Simulation summary

[B3LYP-D4/C-PCM with 12 explicit outer waters] [Ag(NH3)(OH)] in aqueous solution, linear, singlet: ⟨r(Ag–NH₃)⟩ = 2.129 Å, mean Ag–OH bond distance = 2.113 Å, number of solute–outer water hydrogen bonds with the solute as donor = 1, number of H-bonds accepted from outer-shell waters = 3